CuGa0.25B0.75S2 [I-42d], random alloy by DFT-r2SCAN -> energy of formation -0.48 eV/atom
Fe3Ca2O8 [P-1], (-111) surface, O termination above O and O, from the bulk band edges by DFT-HSE06 -> ionization energy 7.31 eV
Ni3B2O6 kotoite, (010) surface, O termination above half a plane of B, 2 O and 3 Ni, from the bulk band edges by r2SCAN+U -> electron affinity 4.57 eV
ordered Mg0.5Zn0.5O [P3m1], substitutional N on the O site (N_O), Wyckoff position 1a (0, 0, 0.61) by r2SCAN with HSE06 band edges -> emission width at 300 K (hole capture at charge -1) 0.50 eV
Sn2MgF6 [P2_1/c], (011) surface, F termination above Sn and, on the other side, F termination above F and Sn by DFT-r2SCAN -> mean surface energy 0.35 J/m², filled surface states above valence top 0.23 eV, mean tensile surface stress averaged over directions 0.1 N/m
PdSr4 [I4/mmm] by r2SCAN+rVV10 -> exfoliation energy 64.5 meV/Å², exfoliation energy 475 meV/atom, layer work function 2.55 eV, layer thickness between outermost nuclei 5.95 Å, layer strain when freed -2.7 %
Na2Mg2FeH8 [Pbam], (010) surface, ending in H over NaH, from the bulk band edges by DFT-HSE06 -> ionization energy 5.12 eV
AuBiCl6 [P-1], (1-11) surface, Cl termination above half a plane of Au and 3 Cl, from the bulk band edges by r2SCAN+rVV10 -> ionization energy 8.12 eV
brannerite-type ZnV2O6 [C2/m], interstitial O by r2SCAN with HSE06 band edges (remark: further charges may be stable) -> transition level above valence band (+2/0) 1.38 eV, transition level below conduction band (+2/0) 2.43 eV, transition level above valence band (0/-2) 2.71 eV, transition level below conduction band (0/-2) 1.11 eV
CdSiP2 chalcopyrite, substitutional As on the Si site (As_Si) by r2SCAN with HSE06 band edges -> zero phonon line (hole capture at charge 0) 1.46 eV, relaxation energy (hole capture at charge 0) 0.20 eV, mean phonon energy (hole capture at charge 0) 39 meV, lower bound on the Huang Rhys factor (hole capture at charge 0) 5.2, classical barrier to nonradiative capture (hole capture at charge 0) 1.92 eV, emission peak if radiative (hole capture at charge 0) 1.25 eV
ordered Sc0.25Ga0.75N [Cm], neutral N vacancy (V_N), 2a site (0.56, 0, 0.24), N-rich conditions by DFT-r2SCAN -> defect formation energy 3.30 eV
La3SbO3 [C2/m], O vacancy (V_O), 4i site at (0.31, 0, 0.59), under the growth conditions most favorable for the defect by r2SCAN with HSE06 band edges -> formation energy with Fermi level at valence band top (charge +2) 0.50 eV, formation energy with Fermi level at valence band top (charge +1) 0.28 eV, formation energy with Fermi level at valence band top (charge 0) 0.85 eV, formation energy with Fermi level at valence band top (charge -1) 1.50 eV, formation energy with Fermi level at valence band top (charge -2) 2.64 eV
YTl3S3 [P2_1/m] by r2SCAN+rVV10 -> energy of formation -1.18 eV/atom
SrK2P4O12 [I-4], substitutional N on the O site (N_O), 8g position, fractional coordinates 0.05, 0.8, 0.57, growth environment where the defect forms most readily by r2SCAN with HSE06 band edges -> formation energy with Fermi level at valence band top (charge +1) 1.61 eV, formation energy with Fermi level at valence band top (charge 0) 2.19 eV, formation energy with Fermi level at valence band top (charge -1) 5.05 eV
Ni6MnGe [P4/mmm], (001) surface, 4 Ni termination above MnNi2Ge by DFT-r2SCAN -> work function 4.75 eV
MgMoO4·H2O [P-1], H self-interstitial (H_i) by r2SCAN with HSE06 band edges -> emission width at 300 K (hole capture at charge 0) 0.86 eV